DFT results

Compound & System & Functional & Remark & Segregation energy at the most stable site, relative to a substitutional site in bulk Mo (negative = favorable segregation) [eV] \\
\hline
Rh at the Σ17 (530)[001] symmetric tilt boundary in bcc Mo & solute coverage of one atom per 0.87 nm² & r2SCAN & this method missed its lab check & -1.37 \\